Simulation summary

Crystal, Symmetry, Case, Theory, Remark, Result
substitutional Zn at a top-layer Si site of the Si-terminated NbSi₂(101̄2) surface, -, -, BEEF-vdW on rescaled rev-vdW-DF2 geometries, the same calculation in rev-vdW-DF2 missed its lab check on pure metals, E_f(Zn_Si) with respect to solid Zn and Si 0.97 eV; energy of segregation from the corresponding site 4.1 Å deep to this site (negative if favorable) -0.23 eV
Li₅In₄, P3̄m1, r2SCAN-relaxed structure, DFT (PBEsol), -, ⟨v_F⟩ 9.66 ×10⁵ m/s
zero-bias junction of w-AlN(0001) with Al-terminated CoAl(001) on both sides, -, "single-domain film of 8 cation layers, abrupt interfaces, CsCl-type CoAl coherently strained to the film", PBEsol with a finer k-mesh on r2SCAN+rVV10 geometries, the same calculation in HSE06 missed its lab check, electron barrier Φ_e at the interface with negative bound polarization charge 1.40 eV; conduction-band offset from the electrode Fermi level (P toward the interface) 2.40 eV; Φ_p (P pointing away from the interface) 2.85 eV; hole Schottky barrier height with polarization pointing toward the interface 1.85 eV
aqueous half-reaction [Ni(OH)3(H2O)3] + H⁺ + e⁻ ⇌ [Ni(OH)2(H2O)4], -, -, PBE0-D3(BJ)/SMD//B3LYP-D4 with 12 explicit outer waters, the method's mean absolute error on like measurements is 0.19 V, standard reduction potential E° versus the standard hydrogen electrode 2.06 V
4-layer MoS₂ with AbA BcB AbA BcB stacking, -, "notation starts at the bottom, capitals mark anions, charge added by symmetric dual gating, carriers thermalized at 300 K, structure kept fixed", r2SCAN+rVV10, not checked against measurements; rough if the carriers fill a light pocket, height of the Fermi level above the top of the valence band at 3×10¹³ holes per square centimeter -85 meV; height of the Fermi level above the top of the valence band at 1×10¹³ holes per square centimeter -20 meV; height of the Fermi level above the top of the valence band at 0.3×10¹³ holes per square centimeter 22 meV; height of the Fermi level above the bottom of the conduction band at 0.3×10¹³ electrons per square centimeter -60 meV; height of the Fermi level above the bottom of the conduction band at 1×10¹³ electrons per square centimeter -23 meV; height of the Fermi level above the bottom of the conduction band at 3×10¹³ electrons per square centimeter 18 meV
Σ61 (954)[-111] symmetric tilt grain boundary in fcc Ir, -, -, DFT (PBEsol), the same calculation in r2SCAN missed its lab check, specific grain boundary energy 1.671 J/m2
polar orthorhombic (Pca21) Hf0.5Zr0.5O2 with Ga on 6.25% of the cation sites and compensating vacancies on 1.56% of the O sites, -, "(001) film at -2% biaxial strain, one quasi-random Hf15Zr15Ga2O63 cell", DFT (PBEsol), not checked against measurements, unit-cell parameter a 5.131 Å; b-axis lattice constant 4.923 Å; lattice parameter c 5.120 Å
"model SiOCH: methylated a-SiO₂, 2.8 Si-CH₃ nm⁻², 1.4 OH nm⁻²", -, "reaction PhPO3H2 → C6H6O3P* + H* (by O-H scission, opening one of the surface's Si-O bonds; PhPO3H2 = phenylphosphonic acid), in-plane cell area 1.45 nm²", r2SCAN+rVV10, not checked against measurements; one patch of a glass that a learned potential made; the slab may have a lower form, E(adsorbed products) − E(separated reactants) -0.59 eV
CdSnO₃ (perovskite), -, "Pnma, relaxed to zero stress, pseudocubic a ≤ b ≤ c, monodomain, T = 0 K, strain held fixed", DFT-LDA, a very soft mode makes the permittivity uncertain along one axis, total (electronic + ionic) dielectric constant along a 15.6; ε_b(0) 15.6; static ε_r along c 113
the reaction SiH2I* → SiH2* + I* on Co/Si-terminated CoSi(100), -, -, r2SCAN+rVV10//rev-vdW-DF2, the same calculation in rev-vdW-DF2 missed its lab check; the saddle has no imaginary mode on a rigid slab; the slab's lower magnetic state isn't used, activation energy (E_a) relative to the adsorbed reactant state 0.17 eV
Si, Fd3̄m, "iron interstitial at the 90° Shockley partial, Burgers vector 1/6⟨112⟩, line along ⟨110⟩, glide plane (111), core structure: glide set, with the single-period reconstruction, one defect per 15.4 Å of line", r2SCAN meta-GGA, "this method missed its lab check; for the charge and state that HSE06 prefers; the clean core has a lower form, which was corrected for", binding energy to the dislocation in charge state +1 (positive = attractive) 0.26 eV; binding energy to the dislocation in charge state 0 (positive = attractive) 0.43 eV
the gas-phase protolysis ZrF4 + CH3OH → Zr(CH3O)F3 + HF, -, -, ωB97M-V//ωB97X-D3(BJ), -, Eckart tunneling correction factor for the highest transition state at 100 °C 1; Eckart tunneling correction factor for the highest transition state at 200 °C 1; Eckart tunneling correction factor for the highest transition state at 300 °C 1; Eckart tunneling correction factor for the highest transition state at 400 °C 1